When c-Si is calculated with DFT (r2SCAN), the distance from Si to Si (the 4 nearest Si) is 2.36 Å and the stretching force constant between Si and Si (the 4 nearest Si) is 7.8 eV/Å².
We ran r2SCAN+rVV10 on an antiparallel-stacked SnS2 bilayer in the AbC AcB configuration (under a normal load of 1 GPa, stacking sequence read from the bottom, uppercase = anion) (remark: not checked against measurements) and found that its calculated band gap is 1.83 eV.
We ran CCSD(T)//ωB97X-D3(BJ) on the gas-phase protolysis SiHCl3 + HCl → SiCl4 + H2 and found that its reaction enthalpy at 298 K is -72.5 kJ/mol.
When the reaction cod* + O* → cyclo[CCH2CH2CHCHCH2CH2CH]* + OH* on Rh(211) (cod: 1,5-cyclooctadiene) is calculated with harmonic transition-state theory on r2SCAN+rVV10//rev-vdW-DF2 (remark: the same calculation in rev-vdW-DF2 missed its lab check on barriers; the slab's lower magnetic state isn't used), the log10 of the forward rate constant in s⁻¹ (200 °C, per site at unit coverages) is 2.2, the log10 of the forward rate constant in s⁻¹ (300 °C, per site at unit coverages) is 4.1, the log10 of the forward rate constant in s⁻¹ (400 °C, per site at unit coverages) is 5.4 and the log10 of the backward rate constant in s⁻¹ (300 °C, per site at unit coverages) is -0.2.
When the gas-phase dissociative ionization e⁻ + BMe2(NHtBu) → BMe2⁺ + NHtBu + 2 e⁻ is calculated with ωB97M-V//ωB97X-D3(BJ) (remark: not checked against measurements), the thermochemical threshold energy at 0 K is 11.43 eV.
We ran r2SCAN+rVV10 on the reaction Bi (adatom) + As (top layer) → Bi (top layer) + As (adatom) (an adatom's exchange into the top layer) on clean AlAs(110) surface (surface cell area 1.36 nm²) (remark: not checked against measurements) and found that its reaction energy is 0.97 eV.
When outward hopping of H atoms at the Al-terminated (001) facet of θ-CuAl2 (the most weakly bound atom of an adsorbed layer of 9.6 H atoms/nm² (7 per cell), with the others left on the surface, from its most stable site up to 2.15 Å deep to that on the surface, no tunneling) is calculated with rev-vdW-DF2 + harmonic transition-state theory (remark: not checked against measurements; the saddle leads to a state with another adatom moved), the log10 of the rate constant in s⁻¹ (200 °C) is 9.5, the log10 of the rate constant in s⁻¹ (300 °C) is 10.2 and the log10 of the rate constant in s⁻¹ (400 °C) is 10.7.
When acetone adsorbed on 4H-SiC(0001), with one OH on each top Si atom (coverage 1.02 per nm², intact) is calculated with r2SCAN+rVV10 (remark: not checked against measurements; an idealized termination), the adsorption energy (negative if bound) is -0.45 eV.
We ran transition-state theory on r2SCAN+rVV10 on the reaction O-[C6H15Si]* + MoO2Cl2 → O-MoOCl2(O[C6H15Si])* at a full inhibitor layer of butyl(dimethylamino)dimethylsilane (bound by SiMe2(nBu)(NMe2) + H* → SiC6H15* + C2H7N; 2.1 per nm²) on amorphous SiO2 with 4.1 OH per nm² (1.45 nm² cell, gas at 10 Pa) (remark: not checked against measurements; one patch of a glass that a learned potential made; the slab has a lower form; with estimated vibrations) and found that its log10 of the prefactor of the reaction from the adsorbed state in s⁻¹ (400 °C) is 12.3 and its log10 of the rate constant of the reaction from the adsorbed state in s⁻¹ (400 °C) is -1.2.
We ran DFT-LDA on PbTiO3 perovskite ((001) epilayer with -2% biaxial strain, sp. gr. P4mm) (remark: not checked against measurements) and found that its strain energy relative to the stress-free cell is 1.1 meV per formula unit and its mean in-plane stress (positive if tensile) is -0.8 GPa.
We ran r2SCAN with semicore states on an O atom (bonded to 3 In at 2.04 to 2.13 Å) in amorphous In-Ga-Zn-O (In:Ga:Zn = 2:2:1) (pristine structure from quench run 5) (remark: such values missed their lab check; a learned potential made the glass) and found that its quadrupole coupling C_Q of ¹⁷O is 4.89 MHz.
We ran harmonic transition-state theory on RPBE//rev-vdW-DF2 on the surface reaction MoO2Br2_ads → MoOBr2_ads + O_ads on Mo(110) with 10.7 × 10¹⁴ cm⁻² of preadsorbed NH (1.12 nm² surface supercell) (remark: the layer rearranges into a higher form than its reference, and a lower one may exist; no saddle, and the path may rise further; may be too fast, as any rise to the separated fragments isn't counted) and found that its log10 of the forward rate constant in s⁻¹ (200 °C) is 2.5, its log10 of the forward rate constant in s⁻¹ (300 °C) is 4.3, its log10 of the forward rate constant in s⁻¹ (400 °C) is 5.5 and its log10 of the reaction probability per collision from the gas (300 °C, if the layer doesn't block it) is -4.6.
We ran optB88-vdW//rev-vdW-DF2 on CH3CHC* → CH2CHC* + H* on the Al-terminated Al3Ti(110) surface (remark: not checked against measurements) and found that its reaction energy (each species adsorbed separately) is 0.30 eV.
We ran hybrid DFT (HSE06) on a substitutional W impurity at the Ga site in hexagonal GaN (charge state +3) (remark: from a small supercell, whose images affect the defect strongly) and found that its distance from W to N (the 4 nearest N) is 1.87 Å and its stretching force constant between W and N (the 4 nearest N) is 23.9 eV/Å².
When the reaction O-H* + HfCp(NMe2)3 → O-Hf(C5H5)(NMe2)2* + HNMe2 (HfCp(NMe2)3 = (cyclopentadienyl)tris(dimethylamido)hafnium) at a full inhibitor layer of 1,3-dimethylimidazol-2-ylidene (bound by IMe + H* → C5H9N2*; 0.8 per nm²) on amorphous HfO2 with 6.7 OH per nm² (1.19 nm² cell, gas at 10 Pa) is calculated with transition-state theory on ωB97M-V//r2SCAN+rVV10 (remark: not checked against measurements; from a constrained structure, not a true saddle; one patch of a glass that a learned potential made; the rate leaves out the wait in a deeper state, so may be far too fast; the top may be a constrained point on the way into the layer; with estimated vibrations), the log10 of the net rate per site in s⁻¹, ignoring competing reactions (150 °C) is 4.0, the log10 of the net rate per site in s⁻¹, ignoring competing reactions (250 °C) is 2.3 and the log10 of the net rate per site in s⁻¹, ignoring competing reactions (350 °C) is 0.8.
When CH3C(CH)C(CH2)CH3* + O* → CH3C(C)C(CH2)CH3* + OH* on Ru(0001) is calculated with harmonic transition-state theory on RPBE//rev-vdW-DF2, the log10 of the forward rate constant in s⁻¹ (200 °C, per site at unit coverages) is -0.7, the log10 of the forward rate constant in s⁻¹ (300 °C, per site at unit coverages) is 1.8, the log10 of the forward rate constant in s⁻¹ (400 °C, per site at unit coverages) is 3.5 and the log10 of the backward rate constant in s⁻¹ (300 °C, per site at unit coverages) is 4.3.